We ran DFT-PBEsol on Ni2Ag2CaSrSi4 in C222 (remark: without LO-TO splitting) and found that its highest zone-center phonon frequency is 369 cm-1.
We ran PET-OMat-S (machine-learned potential) on PdBaP in P-6m2 (remark: without LO-TO splitting) and found that its highest zone-center phonon frequency is 258 cm-1.